Simulation summary

- a-In–Ga–Zn–O with cation ratio In:Ga:Zn = 2:1:1, Zn atom (bonded to 4 O; 3.45 Å from the defect) at interstitial H (charge -1; as H on metal; nearest metals In at 1.8 Å, Ga at 2.4 Å, In at 2.6 Å, In at 3.2 Å and Zn at 3.4 Å): r2SCAN meta-GGA (remark: such values missed their lab check; a learned potential made the glass; usually not the lowest form at this charge; includes a lasting rearrangement of the glass) ⁶⁷Zn quadrupolar coupling constant C_Q -27.4 MHz, asymmetry parameter η of the electric field gradient tensor 0.48
- amorphous InGaZnO<sub>4</sub> cooled from the melt at 270 K/ps, Zn atom (bonded to 4 O; 2.48 Å from the defect) at interstitial H (charge -1; as a hydroxyl; nearest metals Zn at 2.4 Å, Zn at 2.5 Å, In at 2.7 Å, In at 2.8 Å and Ga at 3.2 Å): r2SCAN meta-GGA (remark: such values missed their lab check; a learned potential made the glass; metals trap two of the electrons, and in HSE06 such forms are almost never as stable as charge +1) ⁶⁷Zn quadrupolar coupling constant C_Q -29.7 MHz, asymmetry parameter η of the electric field gradient tensor 0.49
- a-In–Ga–Zn–O with cation ratio In:Ga:Zn = 1:1:2, Zn atom (bonded to 4 O at 1.91 to 2.08 Å), melt-quench model no. 3, without defects: HSE06 on r2SCAN geometries (remark: such values missed their lab check; a learned potential made the glass; the sign means little, as η is near 1) ⁶⁷Zn quadrupolar coupling constant C_Q 18.5 MHz
- amorphous In-Ga-Zn oxide (In:Ga:Zn = 5:1:6), Zn atom (bonded to 4 O at 1.98 to 2.08 Å), defect-free, quenched sample 4: HSE06 on r2SCAN geometries (remark: such values missed their lab check; a learned potential made the glass) ⁶⁷Zn quadrupolar coupling constant C_Q 13.0 MHz